First-principles data

orthorhombic Sn2GeSi5 (Cmm2) by r2SCAN+SOC -> formation energy from the elements 0.11 eV per atom
monoclinic YScO4 (Cm), pressure: 6 GPa by mBEEF -> volume 11.5 A^3/atom
orthorhombic Ta3Ru4Cu (Pmmm), +4.5% uniaxial strain parallel to [001] by r2SCAN (remark: without LO-TO splitting) -> highest optical phonon frequency at Γ 228 1/cm
tetragonal BaPdSnSi2 (I4mm) by MACE-MPA-0 (machine-learned potential) -> lowest Γ-point phonon frequency excluding acoustic modes (imaginary reported as negative) 80.75 1/cm
trigonal In4Al2P3As3 (P3m1), pressure: 4 GPa by PBEsol (remark: without LO-TO splitting) -> highest optical phonon frequency at Γ 461 1/cm
rhombohedral CSi13 (R3m) by LDA -> mean density of states in a window of roughly ±0.4 eV centred on EF 0.053 states/eV per atom
antifluorite Ca2Ge by HSE06 -> theoretical band gap 1.04 eV
monoclinic Sc2MnRu2Sn (C2/m) by PBEsol -> mean density of states in a window of roughly ±0.4 eV centred on EF 0.636 states/eV per atom, spin polarization near EF -46.90 %, ω_max(Γ) of the simulation cell 280.6 1/cm, largest local spin magnetic moment μ_spin 3.008 μB, formation energy referenced to the P-3m1 phases of Sc2Ru3Sn and Sc2Mn3Sn -35.15 meV per atom
monoclinic Zr2Au (C2/m) by WC -> mean density of states in a window of roughly ±0.4 eV centred on EF 0.695 states/eV per atom
TiMn2S6 (P-3m1) by r2SCAN+SOC -> largest local spin magnetic moment μ_spin 3.181 μB, highest atom-resolved orbital moment mL in absolute value 0.001 μB
monoclinic RbAg2AuS2 (C2/m), under biaxial strain of +1.6% in the (010) plane by PBEsol -> lowest Γ-point phonon frequency excluding acoustic modes (imaginary reported as negative) 41.55 1/cm, direction-averaged optical dielectric constant 5.468, long-wavelength index of refraction (isotropic average) 2.338
K2CoF2Br2 (C2/m), +2% biaxial strain in the (001) plane by CHGNet 0.3.0 (machine-learned potential) -> volume 23.9 A^3/atom
Ta2GaC MAX phase (P6_3/mmc), -1.2% uniaxial strain parallel to [1-100] by PBEsol -> mean density of states in a window of roughly ±0.2 eV centred on EF 0.372 states/eV per atom, total energy per atom referenced to zero strain 1.516 meV per atom, tension-positive uniaxial stress -3.132 GPa
hexagonal Sn2ZnN (P6_3/mmc) by r2SCAN -> volume 17.9 A^3/atom
rhombohedral Sc2InAlN4 (R-3m) by PBEsol -> theoretical band gap 1.29 eV
monoclinic Mg6S2Te3Se (Cm) by HSE06 -> theoretical band gap 2.46 eV
Co2N (Pnnm), +3.6% shear strain between [010] and [100] by HSE06 -> lowest Γ-point phonon frequency excluding acoustic modes (imaginary reported as negative) 124.0 1/cm
rhombohedral Ti2GaN (R-3m), pressure: 20 GPa by r2SCAN+rVV10 -> mean density of states in a window of roughly ±0.2 eV centred on EF 0.335 states/eV per atom, mean Fermi speed 4.079 10⁵ m/s
Zr2SSe2Te (Cm), -1.5% uniaxial strain along [010] by rVV10 (remark: without LO-TO splitting) -> highest optical phonon frequency at Γ 288 1/cm
AgAuS2 (C2/m), +2% uniaxial strain along [100], other dimensions held by HSE06+D3(BJ) (remark: without LO-TO splitting) -> highest optical phonon frequency at Γ 351 1/cm
triclinic MgZnHg2O4 (P-1) by r2SCAN -> electron effective mass m* 0.48 m_e
rhombohedral Ni2ZrTiO6 (R3) by HSE06 -> crystal density 5.482 g/cm³, mean nearest-neighbour distance 1.962 Å, lattice constant a 5.176 Å, c-axis lattice parameter 13.81 Å, average nearest-neighbor distance around Ti (CN = 6) 1.979 Å, average nearest-neighbor distance around Zr (CN = 6) 2.105 Å
monoclinic InAlGa2TeSe3 (Cm) by HSE06+D3(BJ) -> bulk modulus 33 GPa
cubic Ir2AlGa (Fm-3m) by LDA -> volume 13.4 A^3/atom
trigonal In2Bi2Se5 (P-3m1) by SevenNet-0+D3(BJ) (machine-learned potential) -> bulk modulus 48 GPa
cubic Na4Br3F (Pm-3m) by PBEsol (remark: doubtful: the cell and its end members may not have kept one structure) -> formation energy referenced to the Fm-3m phases of NaF and NaBr 125.0 meV per atom
tetragonal Nb2IrCu (P4/mmm), lattice parameters set to Nb2IrPd values by PBEsol -> ρλ perpendicular to the c-axis 5.743 10⁻¹⁶ Ω m², ρλ product along [001] 10.56 10⁻¹⁶ Ω m²
cubic Zn3CdSn8 (Pm-3m) by vdW-DF3-opt1 -> formation energy from the elements 0.08 eV per atom
orthorhombic BaCu2GeSe4 (I222), +1.5% (001) biaxial strain, out-of-plane dimension fixed by PBE0 -> total energy per atom referenced to zero strain 2.920 meV per atom, direction-averaged in-plane stress σip (positive for tension) 1.150 GPa
tetragonal Mg2SiGeBi4 (I-4) by r2SCAN (remark: without LO-TO splitting) -> highest optical phonon frequency at Γ 296 1/cm
trigonal CrCdInF6 (P312), lattice parameters set to MoCdInF6 values by HSE06 -> theoretical band gap 4.41 eV
orthorhombic DyWO4 (Cmmm) by PBEsol -> volume 12.9 A^3/atom